Formula & Symmetry & System & Functional & Result \\
\hline
In$_{2}$NAs & Pmn2$_{1}$, orthorhombic & (1 0 0) facet, 3.9-Å-thick slab & PBE+D3(BJ) & CBM depth below vacuum 3.6 eV \\
ZrGa2-type TiAl$_{2}$ & - & - & r2SCAN meta-GGA & near-Fermi-level density of states (DOS, window half-width ≈ 0.2 eV) 0.400 states/eV per atom \\